Simulation summary

P substituting for Se in Cu2PdGeSe4 (I-42m) (1 in 16) was studied in r2SCAN, where its lattice parameter a equals 5.688 Å, its lattice parameter c equals 10.62 Å, its average distance from the dopant site to its 4 nearest neighbors equals 2.261 Å and its change in cell volume per atom equals -1.121 %.
Within r2SCAN, the In_Au defect in SrMgAu2Ge2 (C2/m, No. 12) (sublattice concentration 1/8) is found to have a lattice parameter a of 7.643 Å, a lattice parameter b of 4.442 Å, a lattice parameter c of 7.715 Å, an average distance from the dopant site to its 7 nearest neighbors of 2.909 Å and a change in cell volume per atom of 3.034 %.
Within r2SCAN, CaZn3Ga (I4mm) is found to have a lattice parameter a of 4.177 Å and a lattice parameter c of 10.69 Å.
MgAg3 (P6_3/mmc, No. 194) was studied in r2SCAN, where its lattice parameter a equals 5.821 Å, its lattice parameter c equals 4.763 Å, its density equals 8.267 g/cm^3, its average nearest-neighbor distance ⟨d_NN⟩ equals 2.909 Å and its shortest interatomic contact equals 2.908 Å.
CoTi2Ge2 (P4/mbm, No. 127) was studied in r2SCAN, where its lattice parameter a equals 6.082 Å, its lattice parameter c equals 3.941 Å, its density equals 6.832 g/cm^3, its average nearest-neighbor distance ⟨d_NN⟩ equals 2.426 Å and its shortest interatomic contact equals 2.333 Å.
Within r2SCAN, Ti3Co3Pt2Al2 (C2/m, No. 12) is found to have a lattice parameter a of 12.89 Å, a lattice parameter b of 4.229 Å, a lattice parameter c of 5.289 Å, a density of 9.174 g/cm^3, an average nearest-neighbor distance ⟨d_NN⟩ of 2.573 Å and a lattice parameter β (conventional cell) of 106.3 degrees.
Within PBEsol, AgCoF4 (P2/m, No. 10) is found to have a lattice parameter a of 5.084 Å, a lattice parameter b of 3.116 Å and a lattice parameter c of 5.117 Å.
GaO (Immm, No. 71) was studied in PBEsol, where its lattice parameter a equals 3.284 Å, its lattice parameter b equals 3.972 Å, its lattice parameter c equals 8.245 Å, its density equals 5.294 g/cm^3, its average nearest-neighbor distance ⟨d_NN⟩ equals 1.952 Å and its mean separation ⟨d⟩ between gallium and its 4 closest neighbors equals 2.021 Å.